Computed values

Crystal & Symmetry & Case & Method & Result \\
\hline
rhombohedral ZrSn3Se8 & R-3m & - & rVV10 & density of states within about 0.4 eV of the Fermi level 0.408 states/eV per atom \\
tetragonal Sc3ZnAlIn & I4/mmm & - & WC & density of states within about 0.4 eV of the Fermi level 0.653 states/eV per atom \\
orthorhombic AuPdSn & Pmn2_1 & keeping the AuInSn lattice & vdW-DF3-opt2 & density of states within about 0.4 eV of the Fermi level 0.518 states/eV per atom \\
YRhPb & P4/nmm & - & PBEsol & density of states within about 0.4 eV of the Fermi level 0.689 states/eV per atom; highest zone-centre vibration of the computed cell 175.0 cm⁻¹ \\
3R-NbSe2 & R3m & - & r²SCAN+D3(BJ) & density of states within about 0.4 eV of the Fermi level 0.712 states/eV per atom; highest zone-centre vibration of the computed cell 284.6 cm⁻¹ \\
tetragonal Ti8Mo2NiPd & I4/mmm & - & OFR2 & density of states within about 0.4 eV of the Fermi level 1.341 states/eV per atom \\
orthorhombic PtSn & Pnma & - & rMS-RPBEl & density of states within about 0.4 eV of the Fermi level 0.258 states/eV per atom \\
tetragonal Zr4CuGa & I422 & - & SG4 & density of states within about 0.4 eV of the Fermi level 1.061 states/eV per atom \\